Simulation summary

fluorite-type PtAl2 [Fm-3m], +2.25% shear strain between [001] and [110] by DFT (r2SCAN) -> lowest optical phonon at the zone centre (negative if imaginary) 234.1 cm⁻¹
PtLaMg [P4/nmm, No. 129] by r2SCAN+SOC -> volume 23.6 Å³ per atom
CuPdCa₂P₂ [P6̄m2, No. 187] by AM05 -> formation energy -0.94 eV per atom
RuO₄ [I4̄2m, No. 121], pressurized to 6 GPa by MN12-SX -> computed band gap 3.53 eV
CuCs₅SbAs [R3m, No. 160] by hybrid DFT (HSE06) -> hole mass (harmonic mean over directions) 0.887 m_e, energy of mixing from Cs5CuSb2 and Cs5CuAs2 in the R-3m structure 0.249 meV/atom
Zn₁₀PtPd [C2/m, No. 12] by r2SCAN+SOC -> density of states within about 0.4 eV of the Fermi level 0.234 states/eV per atom, energy of mixing from PdZn5 and PtZn5 in the Cmmm structure -0.211 meV/atom
NbTa₄HfC₆ [P3m1, No. 156] by DFT-PBEsol -> formation energy -0.74 eV per atom
PbZr₂HfO₈ [I4̄2m, No. 121] by SevenNet-l3i5 (machine-learned potential) (remark: doubtful: the cell and its end members may not have kept one structure) -> energy of mixing from Zr3PbO8 and Hf3PbO8 in the I-42m structure -0.928 meV/atom